First-principles data

With PBE0-D3(BJ)//ωB97X-D3(BJ), we obtain for the gas-phase dissociative ionization e⁻ + SiMe2(OtBu) → SiMe(OtBu)⁺ + CH3 + 2 e⁻ (remark: not checked against measurements) a reaction threshold energy from thermochemistry at 0 K of 9.76 eV.
With PBE0-D3(BJ)//ωB97X-D3(BJ), we obtain for the gas-phase bond fission of SnF2Cl2 yielding SnFCl2 + F (remark: not checked against measurements) a ΔE_diss(0 K) of 4.42 eV.
Calculations on the mean line of the regular Ge atoms inside the Si0.5Ge0.5 in a stack of SiO2 on strain-free, (001)-oriented Si0.5Ge0.5 with HSE06 ΔSCF (remark: one small model of the interface; the alloy is an ordered stand-in) yield a Ge 2p binding energy relative to gas-phase GeH4 (solid referenced to the Si0.5Ge0.5 valence band maximum, gas to the vacuum level) of -7.76 eV.
Calculations on the reaction O-H* + SiH3(NSi2H6) → O-SiH3* + disilazane (first ligand exchange) on hydroxylated monoclinic HfO2(-111) surface with terminal and bridging OH densities of 2.3 and 2.3 nm⁻², respectively (periodic surface cell, 1.31 nm²) with rev-vdW-DF2//r2SCAN+rVV10 (remark: r2SCAN+rVV10 missed its lab check on barriers; other bonds change too) yield a transition-state energy relative to the separated reactants of -0.44 eV, a reverse barrier from the adsorbed products of 0.33 eV and an effective energy barrier including the desorption step (largest climb from any state to any later state) of 0.35 eV.
With RPBE//rev-vdW-DF2, we obtain for cleavage of bromine from surface-bound SiBrI3, with SiI3 and Br both staying adsorbed, on TaSi2(10-12) terminated by silicon (remark: further bonds break past the saddle) a transition-state energy referenced to the vapor-phase reactant of 0.49 eV.
Calculations on a recoiling As atom in GaAs (F-43m, cubic) (single 27.1 eV recoil event in a 144-atom cell at 0 K, 4-fold Ga coordination, launched ~3° from [110] and 33° from the vector to a bonded neighbour, initial line of flight passing 0.2 Å from the As atom 4.0 Å ahead) with r2SCAN molecular dynamics yield a time of maximum E_pot of 179.4 fs, a displacement of the primary knock-on atom from its lattice site at maximum potential energy of 5.40 Å, a minimum As–As pair separation r_min attained in the simulation box of 1.93 Å, a closest approach between any arsenic atom and any gallium atom in the cell of 1.74 Å and a minimum Ga–Ga pair separation r_min attained in the simulation box of 2.16 Å.
With r2SCAN molecular dynamics, we obtain for one impact of a neutral 4 eV Xe atom on bare Pt(111) (incident at 45° from the normal, on a line that passes 0.88 Å from Pt at the top and 1.29 Å from Pt at the top, slab at 0 K, depths below the host's highest atom, negative above it) (remark: one trajectory, not a mean) a potential energy change at 149.2 fs of 1.90 eV, a potential energy change at 179.2 fs of 1.28 eV, a potential energy change at 215.2 fs of 1.23 eV, a potential energy change at 251.2 fs of 1.15 eV, a potential energy change at 323.2 fs of 0.84 eV and a potential energy change at 359.2 fs of 0.64 eV.
Calculations on the gas-phase dissociative ionization e⁻ + Mo(CO)(CNMe) → Mo(CO)⁺ + CNMe + 2 e⁻ (CNMe: methyl isocyanide) with PBE0-D3(BJ)//ωB97X-D3(BJ) (remark: not checked against measurements; a ground state's spin is unsure) yield a reaction threshold energy from thermochemistry at 0 K of 8.32 eV.
Calculations on V_O defect in amorphous In-Ga-Zn oxide, In/Ga/Zn = 1/1/2 (162-atom model no. 1) with HSE06 (relaxed in HSE06) + transition-state theory with r2SCAN prefactors (remark: a learned potential made the glass; not checked against measurements; corrected for the glass's own relaxation) yield an activation energy for defect diffusion (charge +2, 100–400 °C) of 1.18 eV and a log10 of the diffusion pre-exponential factor D_0 in cm²/s, charge state +2, 100 to 400 °C of -2.5.
Calculations on the gas-phase dissociation Ta(NtBu)(NEtMe)⁻ → Ta(NEtMe)⁻ + NtBu with ωB97M-V//ωB97X-D3(BJ) (remark: not checked against measurements) yield an E_diss at 0 K of 6.33 eV.
Calculations on the elementary step CHCC(CH)CHC* + * → CHCCHC* + CHC* on Ru(10-15) with RPBE//rev-vdW-DF2 yield a forward activation barrier from the adsorbed reactant of 0.41 eV.
Calculations on the reactant complex of the gas-phase oxidative addition Ir(acac)(cod) + HCl → IrH(acac)(cod)Cl (singlet; acac: acetylacetonate, cod: 1,5-cyclooctadiene) with ωB97X-D3(BJ) yield a scissile Cl–H bond distance of 1.33 Å, a Mayer bond index of the Cl-H bond that the reaction cleaves of 0.77, an Ir-Cl bond distance (bond that forms during the reaction) of 3.44 Å, a Mayer bond order of the Ir–Cl bond formed in the reaction of 0.13, an Ir-H bond distance (bond that forms during the reaction) of 2.13 Å and a Mayer bond order of the Ir–H bond formed in the reaction of 0.16.
With rev-vdW-DF2, we obtain for HfCl3* dissociation to HfCl2* + Cl* on the HfN(100) surface exposing both Hf and N (remark: this method puts whole depositions too far uphill; the program warned about an electronic state) a reaction energy E_rxn, non-interacting separate adsorbates of -0.12 eV.
With r2SCAN+rVV10, we obtain for cleavage on the (0001) plane of MoS2 (P63/mmc) (2H polytype, cut between atomic planes 3.10 Å apart, with S outermost on both sides) (remark: on a k-mesh that may miss the band edges) a computed band gap at a rigid opening of 0.15 Å of 1.05 eV, a computed band gap at a rigid opening of 0.3 Å of 1.07 eV, a computed band gap at a rigid opening of 0.45 Å of 1.08 eV, a computed band gap at a rigid opening of 0.6 Å of 1.09 eV, a computed band gap at a rigid opening of 0.64 Å of 1.10 eV and a computed band gap at a rigid opening of 0.8 Å of 1.10 eV.
Calculations on interstitial Fe (Fe_i) in 4H-SiC (under the most favourable growth conditions for the dopant, Δμ_Fe = -0.1 eV relative to the elemental phase) with r2SCAN with HSE06 band edges (remark: a lower state may be missing; not checked against measurements) yield a defect formation energy of the +2 charge state for E_F at the valence band edge of 2.61 eV, a defect formation energy of the +1 charge state for E_F at the valence band edge of 3.92 eV, a defect formation energy of the 0 charge state for E_F at the valence band edge of 5.61 eV, a defect formation energy of the -1 charge state for E_F at the valence band edge of 8.05 eV, a defect formation energy of the -2 charge state for E_F at the valence band edge of 10.80 eV and a defect formation enthalpy with the Fermi energy at midgap of 5.49 eV.
With TASK, we obtain for a near-interfacial In DB backed by one O and two P in the Al2O3/InP(001) heterostructure (In-terminated substrate) (0.3 Å from interface 2 on the InP side, bottom cation-terminated InP(001) surface in contact with Al2O3) (remark: one site in one model; shallow levels aren't counted; the defect moves or rebonds away from this site) a charge state with minimum formation energy at the InP VBM of 1 e and a q (E_F at InP CBM) of -1 e.